First-principles data

At the ωB97M-V/SMD//B3LYP-D4 level, the transition state in the aqueous cleavage of the Ge-Ge bond of GeH2(GeH3)-GeH3 (a cluster model of germanium) by HCl (3 further explicit waters, etchant at 1 mol/L, its parts already together, direct path with no adduct; at this point: Ge-Cl forms, Ge-Ge breaks and 2 H transfers) shows a Ge-Ge Wiberg bond order (bond to the leaving group) of 0.09, a net atomic charge of the germanium centre from intrinsic atomic orbitals of 0.46 e, an IAO atomic charge on the departing Ge atom of -0.22 e and a bond order (Wiberg) of the nascent Ge–Cl bond of 0.73.